First-principles data

Compound & Case & Method & Remark & Result \\
\hline
amorphous In-Zn oxide (In:Zn = 1:3) & O atom (bonded to 1 In and 3 Zn; 2.94 Å from the defect) at an O vacancy holding two H (charge +2; as one H on metal and a hydroxyl; the missing O was bonded to 4 Zn; nearest metals Zn at 1.9 Å, Zn at 1.9 Å, Zn at 2.1 Å, Zn at 3.2 Å and Zn at 3.4 Å) & DFT (r2SCAN) & not checked against measurements; a learned potential made the glass; without the cell's charged background, about 0.2 eV higher per unit of positive charge; with the core hole its sign may differ & initial-state oxygen 1s core-electron binding energy minus its mean value in the film without defects -0.04 eV; initial-state O 1s core-level binding energy shift relative to the same atom in the defect-free structure 0.24 eV \\
the second transition state in the aqueous cleavage of the Si-Ge bond of SiH(OH)2-GeH3 (a cluster model of SiGe) by HF with H3O⁺ & 3 further explicit waters, etchant at 1 mol/L, its parts already together, associative path; at this point: Si-Ge breaks & B3LYP-D4/C-PCM & - & d(Si–Ge) for the bond to the leaving group 3.245 angstrom; magnitude of the imaginary frequency ν‡ 78 cm⁻¹ \\
Zn adatom on Ru(0001) precovered with 15.7 Zn atoms per nm² & slab cell with a surface area of 1.02 nm² & rev-vdW-DF2 & - & shortest Zn_ads–Zn_surf distance 2.57 angstrom \\
Y,W co-doped antipolar orthorhombic Pbca HfO$_{2}$ with 12.5% Y and 6.25% W on the cation sites & no applied stress, one SQS realization with cell contents Hf$_{26}$Y$_{4}$W$_{2}$O$_{64}$ & DFT-PBEsol & not checked against measurements & computed band gap E$_{g}$ (counting any defect levels) 2.35 eV \\